First-principles data

| compound | case | method | remark | segregation energy, E(La at site) − E(La at slab centre) [eV per La] |
|---|---|---|---|---|
| a free-standing (-111) film of 6 cation layers cut from monoclinic (P21/c) Hf0.5Zr0.5O2 | Hf and Zr in alternate planes, with 2 H2O taken up on each face, doped with 2 La for Hf and 1 O vacancy per 44 Å² cell, dopants in the outermost cation layer at the face with the higher vacuum level before doping | r2SCAN on r2SCAN+rVV10 geometries | the same calculation in r2SCAN+rVV10 missed its lab check; includes a lasting rearrangement of the host | -1.154 |
| unsupported (001) nanosheet comprising 6 cationic layers of orthorhombic Pca21-ZrO$_{2}$ | polar c axis, 1 × 2 in-plane cell, 2 OH⁻/H⁺ pairs (OH⁻ added to the positive face, H⁺ to the negative face), 1 substitutional La_Zr and 1 interstitial H per 53 Å² cell, dopants at the negative face in its outermost cation layer | LDA on r2SCAN+rVV10 geometries | the same calculation in r2SCAN+rVV10 missed its lab check; includes a rearrangement of a face with the dopants in the middle | -1.684 |